Computed values

Cu2Si in P-62m, neutral copper monovacancy (12-fold site), 27-site supercell by r2SCAN+D4 => density of states within about 0.4 eV of the Fermi level 0.245 states/eV per atom
Ba2AgZn3Sb4 in P-4m2, tin replacing antimony (site 1 of 3), dopant: Sn, 12.5% by hybrid DFT (HSE06) (remark: doubtful) => density of states within about 0.4 eV of the Fermi level 0.205 states/eV per atom
AlB2-type CrB2 in P6/mmm, Zr substituting for Cr, 1 in 8 by DFT-PBEsol (remark: doubtful) => density of states within about 0.4 eV of the Fermi level 0.607 states/eV per atom, spin polarisation near the Fermi level 32.21 %, net spin moment of the cell 6.003 μB, largest spin moment on one atom 1.154 μB
YbOs2 in P63/mmc, Sr substituting for Yb, 1 in 12 by DFT (r2SCAN) => density of states within about 0.4 eV of the Fermi level 2.798 states/eV per atom
Ga3B15P16O2 in Cm, intermediate pair configuration by BEEF-vdW => density of states within about 0.4 eV of the Fermi level 0.018 states/eV per atom
ScSn3 in P63/mmc by DFT-PBEsol => density of states within about 0.4 eV of the Fermi level 0.590 states/eV per atom
Sr3GaO in Pm-3m by hybrid DFT (HSE06) => density of states within about 0.4 eV of the Fermi level 0.557 states/eV per atom
Ag8In2Sn in P-1 by HSEsol => density of states within about 0.4 eV of the Fermi level 0.237 states/eV per atom